Simulation summary

With optB88-vdW//rev-vdW-DF2, we obtain for Al(CH₃)F₂* dissociation to Al(CH₃)F* + F* at the (111) surface of rhodium (remark: this method puts whole depositions too far uphill) a ΔEr (each adsorbed species calculated separately) of 0.89 eV.

With PBEsol, we obtain for the band of the Si-O stretch of OH bonded to Si (mixed with the bend of OH bonded to Si; motion of the slab's own bonds; 4 modes per cell) at the reacting site before the step O-H* + Ru(EtCp)(dmpd) → O-Ru(EtCp)* + Hdmpd (dmpd = 2,4-dimethylpentadienyl) on Q³ α-cristobalite SiO₂(101) surface (4.9 SiOH nm⁻²) (1.6 nm² supercell) (remark: such values missed their lab check in r2SCAN+rVV10) a mean harmonic wavenumber weighted by IR intensity of 905 cm⁻¹.

Calculations on crystalline GaAs (F-43m) containing 6.25 C_Ga impurities per hundred Ga sites (1.4×10²¹ cm⁻³) (neutral dopants in a periodic supercell, undoped r2SCAN lattice parameters, without SOC) with HSE06 on r²SCAN geometries (remark: not checked against measurements; its carriers are neither clearly free nor bound) yield a position of the L conduction-band minimum relative to Ec before doping of 0.414 eV.

Calculations on a Ga atom (bonded to 4 O; 3.56 Å from the defect) at an O vacancy holding one H (charge +1; as H on metal; the missing O was bonded to 2 Ga and 1 Zn; nearest metals Ga at 1.8 Å, Ga at 1.9 Å, Zn at 2.6 Å, Zn at 3.0 Å and Zn at 3.2 Å) in low-density amorphous structure of InGaZnO₄ at 5.24 grams per cubic centimetre with LAK on r²SCAN geometries (remark: such values missed their lab check; a learned potential made the glass) yield a nuclear quadrupole coupling constant C_Q of ⁷¹Ga of 21.3 MHz.

With PBEsol, we obtain for wurtzite Al₀.₆₇Sc₀.₃₃N with 4.17% Hf on the cation sublattice and 4.17% C on the anion sublattice (no applied stress, one SQS realization with cell contents Al₃₀Sc₁₆Hf₂C₂N₄₆, uniformly poled (one domain)) (remark: not checked against measurements) a piezoelectric stress constant e33 of 3.10 C/m², a piezoelectric stress constant e31 of -0.80 C/m², a piezoelectric stress constant e15 of -0.20 C/m² and a piezoelectric stress constant e31,f of a clamped thin film of -3.24 C/m².

With LAK on r²SCAN geometries, we obtain for an O atom (neighbours Ga at 1.86 Å (which has 4 O), In at 2.11 Å (5 O), In at 2.12 Å (6 O); 3.4 Å from the defect) at an O vacancy holding one H (charge -1; as H on metal; the missing O was bonded to 3 In and 1 Ga; nearest metals Ga at 1.6 Å, In at 2.3 Å, In at 2.6 Å, In at 3.0 Å and In at 3.6 Å) in amorphous In-Ga oxide (In:Ga = 3:1) (remark: such values missed their lab check; a learned potential made the glass; it may ionize in a larger cell; metals trap two of the electrons, and in HSE06 such forms are almost never as stable as charge +1) a ¹⁷O quadrupole coupling constant (C_Q) of 4.26 MHz and an asymmetry parameter η of the electric field gradient tensor of 0.41.

With PBEsol ΔSCF on r²SCAN+rVV10 geometries, we obtain for a surface Ru atom (bonded to H and 9 Ru, and to N of the adsorbate; 0.1 Å above the adsorbate-free surface's top heavy atom) beside the adsorbed product of the step NH3 → NH2* + H* (NH3 dissociates at a bond to H) on uncovered (0001) face of ruthenium (θ = 0.99 nm⁻²) (remark: the product may have lower forms) a Ru 3d5/2 core-level binding energy (CLBE, Fermi-level reference, aligned to one measured peak) of 279.89 eV and a Ru 3d5/2 chemical shift referenced to the substrate's own Ru 3d5/2 line of -0.10 eV.

Calculations on the gas-phase reaction WOCl4 → WCl4 + O with PBE0-D3(BJ) (remark: not checked against measurements) yield a bond dissociation energy at 298 K (as an enthalpy) of 569.1 kJ/mol and a ΔS of reaction at T = 298 K and p = 1 bar of 157 J/(mol K).

Calculations on the reaction Si-CH3 + H2 → Si-H + CH4 of one molecule with one Si-CH3 bond in carbon-doped oxide (SiCOH) with one CH3 per Si (amorphous Si₂₂C₂₂O₃₃H₆₆ model) (before reaction, with the molecule adjacent to one 1.86 Å bond selected for low transition-state energy, the Si under attack bound to 2 O and 2 C, the leaving C to 3 H and 1 Si at 110°, 111° and 112° from the bond) with r²SCAN+rVV10 (remark: the glass is a bond-switching model) yield a distance of the departing carbon atom from the attacked silicon atom of 1.85 Å, a Si–H distance (attacked atom to the molecule's attacking atom) of 5.17 Å, a H–H separation between the attacking and transferring atoms of the molecule of 0.75 Å and a distance between the leaving-group carbon and the transferring hydrogen of 2.96 Å.

Calculations on ZrO₂ with the monoclinic P21/c structure and dual cation substitution by Y (12.5%) and Nb (12.5%) (cell and ions relaxed to zero stress, single Zr₂₄Y₄Nb₄O₆₄ SQS cell) with HSE06 yield a direction-averaged clamped-strain static permittivity of 20.7, a smallest principal value of εr^S (static) of 16.9, an intermediate principal low-frequency dielectric constant at constant strain, ionic plus electronic of 21.4 and a largest principal static relative permittivity ε^S of 23.8.

With r²SCAN, we obtain for the Va_Hf–Hᵢ pair in ordered Hf₀.₅Zr₀.₅O₂ [Pc] (polar orthorhombic phase, Hf and Zr in alternate (001) planes, charge -1, atom: O with 1 H at 0.98 Å and 2 Zr at 2.09 to 2.17 Å, 1.0 Å from the defect) an O Bader charge q (ground state) of -1.36 e and a shift in the QTAIM atomic charge of O from its value in the defect-free crystal of -0.04 e.

With PBEsol + non-self-consistent spin-orbit coupling on rescaled r²SCAN geometries, we obtain for a free-standing (0001) slab, 0.66 nm thick, of NbSi₂ [P6₂22] (3 monolayers, 300 K, transport along [101̄0]) (remark: not checked against measurements) a width-normalised Sharvin conductance GSh/W of 5.00 G₀/nm, a G_ballistic/A of 0.590 ×10¹⁵ S/m², a Sharvin conductance per unit area relative to the bulk value of 1.69 and an electrical conductivity normalized to the bulk value for the same constant relaxation time of 1.44.

With ωB97M-V//r²SCAN+rVV10, we obtain for the reaction Zn(OCH3)2* → Zn vacancy + Zn(OCH3)2(g) at a top Zn atom (originally bonded to 4 F and 1 O) on fluorinated wurtzite ZnO(10-10), with 11.9 F per nm² (1.34 nm² cell) (remark: not checked against measurements; the surface is metastable, as it has a lower form) a desorption energy (E_des) of the etch product of 3.51 eV.

With transition-state theory with Eckart tunneling on PW6B95-D3(BJ)//ωB97X-D3(BJ), we obtain for the gas-phase reaction Ru(C2H5)Cp(CO)2 + SiH(OSiH3)3 → Ru(Si(OSiH3)3)Cp(CO)2 + C2H6 (second reactant: a molecular model of a hydride; surface modeled: silica) (remark: not checked against measurements; part of the path wasn't followed, so the barrier may be higher; a far lower saddle may exist) a log10 of the high-pressure-limit rate constant (cm³ molecule⁻¹ s⁻¹) at 100 °C of -32.3, a log10 of the high-pressure-limit rate constant (cm³ molecule⁻¹ s⁻¹) at 200 °C of -28.8, a log10 of the high-pressure-limit rate constant (cm³ molecule⁻¹ s⁻¹) at 300 °C of -26.5 and a log10 of the high-pressure-limit rate constant (cm³ molecule⁻¹ s⁻¹) at 400 °C of -24.8.

Calculations on the Co_Ga defect in wurtzite GaN with DD-RSH-CAM (remark: a further charge may be stable; this method missed its lab check) yield a highest stable defect charge state of 0.00 e and a lowest thermodynamically stable charge state of -1 e.

With PBEsol ΔSCF on r²SCAN+rVV10 geometries, we obtain for an N atom (bonded to 2 C and Si, and to Hf of the surface) of intact adsorbed SiH(NMe2)3 on monoclinic HfO₂(1̄11) hydroxylated to 2.3 bridged and 2.3 terminal OH groups/nm² (θ = 0.76 nm⁻²) (remark: its lab check passed, but had no case like this) a binding energy Eb of the nitrogen 1s level with respect to the vacuum level of the surface without adsorbates (calibrated to one measured line) of 404.17 eV.

With B2GP-PLYP-D3(BJ)//ωB97X-D3(BJ), we obtain for the gas-phase bond fission of NbOCl₃ yielding NbOCl₂ + Cl (remark: not checked against measurements) a BDE at 0 K of 4.55 eV.

Calculations on substitutional Sn on the Mo site at the maximum of the generalized stacking fault energy (GSFE) curve for 1/2[11̄1] slip on the (110) plane in Mo [Im3̄m] with PBEsol on r²SCAN geometries (remark: not checked against measurements) yield a segregation energy at the site closest to the fault plane (negative = bound) of -0.699 eV.

With scalar-relativistic PBE0, we obtain for an isolated pair of neutral Be and Sb atoms (lowest electronic state found, classical scattering by the repulsive part of the potential, by centre-of-mass energy) (remark: not checked against measurements) a diffusion cross section at 100 eV of 2.52 Å², a diffusion cross section at 300 eV of 1.37 Å², a diffusion cross section at 1000 eV of 0.603 Å² and a diffusion cross section at 3000 eV of 0.248 Å².

With r²SCAN+rVV10, we obtain for Pca2_1 ZrO₂ with 12.5 cat.% La clustered on adjacent cation sites and compensating V_O on 3.12% of O sites (supercell of Zr₂₈La₄O₆₂, σij = 0 for all components) (remark: the polar phase is strongly distorted) a La effective coordination number of 6.8, a mean bond length of lanthanum atoms of 2.405 Å, a Zr effective coordination number of 6.4, a mean bond length of zirconium atoms of 2.141 Å, an O effective coordination number of 3.2 and a mean bond length of oxygen atoms of 2.156 Å.

With PBEsol on r²SCAN+rVV10 geometries, we obtain for a free-standing (011) film of 8 cation layers cut from polar orthorhombic (Pca21) ZrO2 (polar axis c, 1×2 cell, with 3 × (F⁻ added on the positive face and O replaced by F on the negative face) per 76 Å² cell) (remark: not checked against measurements; includes the effect of the field from its faces' net charge; it may have no barrier to the lower form; rough, as the bare film leaves this phase; only metastable) a surface charge-pair formation energy E_f with respect to the clean film (per pair, HF in, H₂O out, favorable if negative) of -1.784 eV.

Calculations on adsorbed atomic Cl on the (111) surface of Cu [Fm-3m] (unreconstructed, with the B step (close-packed, with a triangular microfacet), on the vicinal (332) surface with terraces 11.7 Å wide, one Cl per 7.6 Å of step, with Cl at the step, bonded to 2 Cu of the step's edge) with PBEsol yield a height h above the ideal (unrelaxed) step edge of 1.64 Å, a signed horizontal distance from the ideal, unrelaxed step edge (downhill positive) of 0.63 Å and a minimum Cl-Cu distance of 2.22 Å.

Calculations on the gas-phase dissociation HfH(NMe2)2 → HfH(NMe2) + NMe2 with PBE0-D3(BJ)//ωB97X-D3(BJ) (remark: not checked against measurements; the spin-orbit correction may lower a closed shell slightly too much) yield a BDE at 0 K of 4.00 eV.

With ωB97X-D3(BJ), we obtain for gaseous Fe(CO)3(N2)⁻ (doublet, anion of: tricarbonyl(dinitrogen)iron) a center-to-ligand d_min(Fe–C) of 1.769 Å, a largest Fe–C separation between centre and ligand of 1.774 Å, a center-to-ligand Fe-N separation of 1.856 Å, a smallest ∠(C–Fe–C) of 97 °, a maximum bond angle θ(C-Fe-C) of 114 ° and a θ_min(C–Fe–N) of 105 °.